DFT results

## Ti2AlC MAX phase (space group P63/mmc), Ru on the Ti site, site fraction 1/16
r²SCAN+rVV10 results
substitution energy: 1.35 eV

## La2Pd4InSi3 (space group P-4m2), Pt substituting for Pd (site 3 of 3), 1 in 16
WC results
remark: doubtful: it includes the strain energy of another functional's geometry
substitution energy: -0.47 eV

## trigonal CsGeBiBr6 (space group P312), Se on the Br site, site fraction 1/18
PET-OMat-S (machine-learned potential) results
substitution energy: 1.62 eV

## orthorhombic La2Pd3ZnGe4 (space group C222), In on the Ge site (site 2 of 3), site fraction 1/12
PBEsol results
substitution energy: 0.54 eV

## tetragonal Hf3Si2 (space group P4/mbm), Li on the Si site, site fraction 1/12
r2SCAN results
substitution energy: 3.11 eV

## Y4Au3Zn (space group P4/mmm), Sn substituting for Zn, 1 in 4
r2SCAN results
substitution energy: -0.63 eV

## trigonal TaMo3Se6Te2 (space group P3m1), Sc on the Mo site (site 2 of 3), site fraction 1/9
rVV10 results
substitution energy: -0.98 eV

## NbSnS3Se (space group P3m1), Bi substituting for Sn (next to 6 S), 1 in 6
r²SCAN+D3(BJ) results
substitution energy: 1.65 eV

## Ta3Ru (space group Pm-3n), Mn substituting for Ru, 1 in 8
AM05 results
remark: doubtful: it includes the strain energy of another functional's geometry
substitution energy: 0.86 eV

## monoclinic Sc5AsTe5 (space group C2/m), Lu on the Sc site (site 3 of 3), site fraction 1/20
r2SCAN results
substitution energy: -0.12 eV

## 2H delafossite copper aluminum dioxide, Te on the Al site, site fraction 1/8
r²SCAN+rVV10 results
substitution energy: 11.75 eV

## trigonal cadmium diiodide (space group P-3m1), Zn on the Cd site (site 3 of 3), site fraction 1/12
SevenNet-l3i5+D3(BJ) (machine-learned potential) results
substitution energy: 0.33 eV

## rhombohedral IrNiSi4 (space group R-3m), Ge on the Si site (4-fold site), site fraction 1/16
HSE06 results
remark: doubtful: it includes the strain energy of another functional's geometry
substitution energy: 0.63 eV

## Nb2Ni9Cu (space group P4/mmm), W substituting for Nb, 1 in 8
r2SCAN results
substitution energy: 0.91 eV

## majindeite (Mg2Mo3O8), La on the Mo site, site fraction 1/6
PBEsol results
remark: doubtful: the reference from which the result counts may be unsound
substitution energy: 0.08 eV

## Ca2AgZn3Sn4 (space group C222), Ge substituting for Sn (site 2 of 3), 1 in 12
PBEsol results
substitution energy: 0.03 eV